Computed values

## Mg3Zn4O7 in Imm2, N substituting for O (site 4 of 4), 1 in 14
HSE results
calculated electronic gap between occupied and empty levels: 1.773 eV
cell spin magnetic moment: 1 Bohr magnetons
maximum local spin moment: 0.670 Bohr magnetons

## Ca₃Cu₂Zn₂P₄ in P3̄m1, neutral phosphorus vacancy (3-fold site), 33-atom cell
HSE results
calculated electronic gap between occupied and empty levels: 0.000 eV

## Pb₅Sn₂S₅Se₂ in Cm
MS2 results
calculated electronic gap between occupied and empty levels: 0.142 eV

## Al₄AsSb₃ in I4̄2m, neutral antisite arsenic on the aluminum sublattice (site 2 of 2), 32-atom cell
DFT-LDA results
calculated electronic gap between occupied and empty levels: 0.155 eV

## MgAl2O4 in Cmcm, C substituting for O (next to 3 Al), 1 in 24
GGA-PBEsol results
calculated electronic gap between occupied and empty levels: 0.644 eV

## SnPt₃S₄Se₄ in P3̄m1, substitutional phosphorus impurity at the sulfur site (site 1 of 2), 1 in 16
rVV10 results
calculated electronic gap between occupied and empty levels: 0.000 eV

## Pb6Sn2Se3Te5 in Amm2, neutral Pb interstitial, 32-atom cell
optB86b-vdW results
calculated electronic gap between occupied and empty levels: 0.000 eV

## Hf₃Ti₂S₁₀, substitutional phosphorus impurity at the sulfur site (site 3 of 5) in a sheet, 1 in 20
HSE results
calculated electronic gap between occupied and empty levels: 0.000 eV

## SnGe5 in P63mc, As substituting for Ge (site 4 of 5), 1 in 40
DFT-LDA results
calculated electronic gap between occupied and empty levels: 0.000 eV

## stannite Cu₂HgGeS₄ in I4̄2m, substitutional selenium impurity at the copper site, 1 in 8
r²SCAN results
calculated electronic gap between occupied and empty levels: 0.000 eV

## PbSnS₂ in P1, substitutional bismuth impurity at the tin site (site 3 of 3), 1 in 6
GGA-PBEsol results
calculated electronic gap between occupied and empty levels: 0.000 eV

## Mg₃Nb₆O₁₁ in P3̄m1, substitutional silicon impurity at the oxygen site (next to 1 Mg and 3 Nb), 1 in 22
HSE results
calculated electronic gap between occupied and empty levels: 0.000 eV